Computed values

NiBrCl2 (P-1) was studied in r2SCAN+rVV10 (remark: the magnetic order is undecided), where its net spin moment equals 0.50 μB/atom.
Within r2SCAN, Li2MnS2 (Ibam, no. 72) is found to have a net spin moment of 0.00 μB/atom.
ThGeF8 (Cmcm, no. 63) was studied in r2SCAN+rVV10, where its net spin moment equals 0.00 μB/atom.
Within r2SCAN, K3NaPt2C4 (P63mc, no. 186) is found to have a net spin moment of 0.00 μB/atom.
LiTaF6 (R-3) was studied in r2SCAN0, where its net spin moment equals 0.00 μB/atom.
Within r2SCAN, EuTiTaO6 (P312, no. 149) (remark: the magnetic order is undecided) is found to have a net spin moment of 0.67 μB/atom.
Na7Lu7Cd2O16 (P222, no. 16) was studied in HSE06, where its net spin moment equals 0.00 μB/atom.
Within r2SCAN, LiCaN (P-62m, no. 189) is found to have a net spin moment of 0.00 μB/atom.
Within r2SCAN, K2Cu9S8 (Immm, no. 71) is found to have a net spin moment of 0.00 μB/atom.
Pb2Bi2Se5 (P-3m1, no. 164) was studied in r2SCAN+rVV10, where its net spin moment equals 0.00 μB/atom.
Within r2SCAN+D4, BP4S3I3 (P21/m) is found to have a net spin moment of 0.00 μB/atom.
Within PBE, NiZr(BO3)2 (R-3, no. 148) is found to have a net spin moment of 0.00 μB/atom.